Calculated properties

[HISS] Na₄InBr₅, (100)-oriented film, parent-cubic {310} orientation, thickness of about 14 Å, with replacement of the outermost sodium by lithium: theoretical minimum direct band gap = 3.208 eV
[PBEsol] (100)-oriented K₂CdSnS₄ surface (I-42m), slab thickness = 15.4 Å: theoretical minimum direct band gap = 2.284 eV
[HSE06] (100)-oriented In₂AlPAs₂ surface (I-4m2), slab thickness = 4.2 Å: theoretical minimum direct band gap = 2.388 eV
[HSE06] (11-20)-oriented MgHgTe₂ surface (P3m1), slab thickness = 9.2 Å: theoretical minimum direct band gap = 2.135 eV